First-principles data

We ran r²SCAN on the oxygen-magnesium pair (O_{As}–Mg_{Ga}) in gallium arsenide (charge state 0) (remark: such values missed their lab check; one k-point can split like atoms by about 0.3 eV) and found that its As 3d EB(defective) − EB(pristine) in the initial-state picture for an atom 3.1 Å from the defect centre is -0.57 eV, its As 3d binding-energy shift from the defect-free crystal in the initial-state approximation (average of 2 atoms 3.3 Å from the defect center) is -0.47 eV, its As 3d binding-energy shift from the defect-free crystal in the initial-state approximation (average of 2 atoms 3.8 Å from the defect center) is -0.04 eV, its As 3d binding-energy shift from the defect-free crystal in the initial-state approximation (average of 2 atoms 4.0 Å from the defect center) is 0.05 eV, its As 3d binding-energy shift from the defect-free crystal in the initial-state approximation (average of 2 atoms 4.6 Å from the defect center) is 0.08 eV and its As 3d EB(defective) − EB(pristine) in the initial-state picture for an atom 5.0 Å from the defect centre is 0.25 eV.